| compound | space group | system | theory | result |
|---|---|---|---|---|
| monoclinic HfO2 | P21/c | N on O's site next to Sr on Hf's site, charge +2, spin 1/2, on the O site with 3 Hf at a mean 2.08 Å, about C1 symmetry | DD-PBE0 on HSE06 geometries | net spin magnetization summed over all Hf sites 0.02 electrons; net spin magnetization summed over all N sites 0.68 electrons; net spin magnetization summed over all O sites 0.30 electrons; net spin magnetization summed over all Sr sites 0.00 electrons |
| bixbyite Y2O3 | - | Hf–Hf complex (HfY–HfY), charge -1, spin 1/2, on the Y site with 6 O at a mean 2.28 Å and the Y site with 6 O at a mean 2.28 Å, about C1 symmetry | HSE | net spin magnetization summed over all Hf sites 0.00 electrons; net spin magnetization summed over all O sites 0.37 electrons; net spin magnetization summed over all Y sites 0.63 electrons |